Calculations on an O atom (bonded to 1 In and 2 Zn; 2.89 Å from the defect) at an O vacancy holding two H (charge +2; as one H on metal and a hydroxyl; the missing O was bonded to 4 In; nearest metals In at 2.0 Å, In at 2.1 Å, In at 2.4 Å, In at 2.6 Å and In at 3.5 Å) in amorphous In-Zn oxide (In:Zn = 1:1) with r2SCAN (remark: not checked against measurements; a learned potential made the glass; without the cell's charged background, about 0.2 eV higher per unit of positive charge; with the core hole its sign may differ) yield an initial-state O 1s binding-energy shift (relative to its element's mean in the defect-free film) of -0.44 eV and an initial-state O 1s binding-energy shift (relative to the same atom without the defect) of 0.07 eV.
Calculations on an O vacancy near the interface of amorphous Al2O3 on amorphous InGaZnO4 (1.5 Å into the amorphous InGaZnO4 from interface 1, at a site bonded to 1 Ga + 2 In, Fermi level at the VBM of amorphous InGaZnO4, against O2 molecules) with HSE06 (remark: one site in one model; a nearby site is lower; a lower state of another sort isn't counted; a lower structure may be missing; not checked against measurements) yield a formation energy (charge +2) of -1.86 eV.
With RPBE//rev-vdW-DF2, we obtain for the (103) surface of MoSi₂ (molybdenum disilicide) in #139 (axes: 3.2 × 3.2 × 7.9 Å) (remark: not checked against measurements) a work function of 4.4 eV. Experimentally, MoSi2 (I4/mmm) has a work function of 4.5 eV.
Calculations on a shorted capacitor of polar (Pca21) Hf0.5Zr0.5O2 (001) between O-ended IrO2(100) electrodes (8 cation planes thick, ordered alloy, rutile IrO2 strained to fit the film, abrupt single-domain model, polarization counted from cubic fluorite, polarized from bottom to top, with one O vacancy in the outermost layer at the top interface, one per 79 Å², neutral cell, planes counted from the interface that the polarization points away from) with r2SCAN+rVV10 (remark: not checked against measurements; the film became distorted at an interface) yield a density of states at the Fermi level in cation plane 7 of 0.0026 per eV per cation and a density of states at the Fermi level in cation plane 8 of 0.044 per eV per cation.